{"compound": "SnSi5C6", "space_group": "P3m1", "method": "PET-MAD-S 1.6 (machine-learned potential)", "formation energy per atom [eV/atom]": -0.06}
{"compound": "WSeO6", "space_group": "P6/mmm", "method": "DFT-PBEsol", "formation energy per atom [eV/atom]": -1.10}
{"compound": "GaCu2Ag", "space_group": "P4/mmm", "method": "DFT-PBEsol", "formation energy per atom [eV/atom]": -0.03}
{"compound": "ZnSiPBi", "space_group": "R3m", "method": "PET-MAD-S 1.6 (machine-learned potential)", "formation energy per atom [eV/atom]": 0.22}
{"compound": "VWS3Se", "space_group": "P3m1", "method": "DFT (LDA)", "remark": "doubtful: it includes the strain energy of another functional's geometry", "formation energy per atom [eV/atom]": -0.97}
{"compound": "VTaN2", "space_group": "Pmm2", "method": "DFT-r2SCAN", "remark": "doubtful: it includes the strain energy of another functional's geometry", "formation energy per atom [eV/atom]": -1.31}
{"compound": "Ga3ScO6", "space_group": "Cm", "method": "DFT-PBEsol", "formation energy per atom [eV/atom]": -2.37}
{"compound": "WSiO4", "space_group": "F-43m", "method": "DFT (LDA)", "remark": "doubtful: it includes the strain energy of another functional's geometry", "formation energy per atom [eV/atom]": -1.98}
{"compound": "NbTiPb2O6", "space_group": "P4/mmm", "method": "DFT-PBE", "remark": "doubtful: it includes the strain energy of another functional's geometry", "formation energy per atom [eV/atom]": -2.15}
{"compound": "GaCo12Dy", "space_group": "Fm-3c", "method": "DFT-PBE", "formation energy per atom [eV/atom]": -0.06}
{"compound": "SnSrAg2S4", "space_group": "C2/m", "method": "DFT (LDA)", "formation energy per atom [eV/atom]": -0.83}
{"compound": "PtCu2Ga2", "space_group": "R3m", "method": "DFT-PBE", "formation energy per atom [eV/atom]": -0.12}
{"compound": "ordered Sn0.5Si0.5O2", "space_group": "Pnc2", "method": "AM05", "formation energy per atom [eV/atom]": -2.03}
{"compound": "ordered Sn0.5Ge0.5S2", "space_group": "P-3m1", "method": "rev-vdW-DF2", "formation energy per atom [eV/atom]": -0.40}
{"compound": "BiIr2NbS8", "space_group": "Pmn21", "method": "PET-MAD-S 1.6+D3(BJ) (machine-learned potential)", "formation energy per atom [eV/atom]": -0.65}
{"compound": "ordered PdGe0.25Si0.75", "space_group": "Pm", "method": "SCAN", "remark": "doubtful: it includes the strain energy of another functional's geometry", "formation energy per atom [eV/atom]": -0.57}
{"compound": "L11 silver antimony ditelluride", "method": "DFT-PBEsol", "formation energy per atom [eV/atom]": -0.08, "measured": "AgSbTe2 (Fm-3m): formation enthalpy -44.5 kJ/mol (298 K, EMF)"}
{"compound": "MgGeSi2P4", "space_group": "I-4", "method": "MACE-MPA-0 (machine-learned potential)", "formation energy per atom [eV/atom]": -0.17}
{"compound": "Sn4C3Ge", "space_group": "Amm2", "method": "rev-vdW-DF2", "formation energy per atom [eV/atom]": 0.88}
{"compound": "Ga2YN3", "space_group": "P21/m", "method": "DFT-PBEsol", "formation energy per atom [eV/atom]": -0.67}
{"compound": "Al6Cu5Pt", "space_group": "Pmmm", "method": "DFT-r2SCAN", "formation energy per atom [eV/atom]": -0.34}
{"compound": "Nb2HfBa3O9", "space_group": "P4/mmm", "method": "DFT-PBE", "formation energy per atom [eV/atom]": -3.02}
{"compound": "AlAuCl4", "space_group": "C2/m", "method": "PBE+D3(BJ)", "formation energy per atom [eV/atom]": -1.00}
{"compound": "LiYAgP2", "space_group": "Pmmm", "method": "DFT-PBEsol", "formation energy per atom [eV/atom]": -0.75}